Computed values

Crystal & Space group & Method & Result \\
\hline
monoclinic NiScRhO$_{5}$ & Cc, #9 & r²SCAN+U & largest local moment 1.53 Bohr magnetons; net magnetization 0.00 T \\
rhombohedral Fe$_{3}$AsO$_{6}$ & R3, #146 & r²SCAN+U & largest local moment 3.94 Bohr magnetons; net magnetization 0.00 T; energy gain of the FM state over the most stable alternative spin configuration -126.3 meV per magnetic atom \\